DFT results

When the gas-phase reaction PhMe → cyclo[C(CH2)CHCHCHCHCH] + H is calculated with r2SCAN-D4//PBE0-D3(BJ), the ΔH_rxn at 298 K is 352.0 kJ mol⁻¹.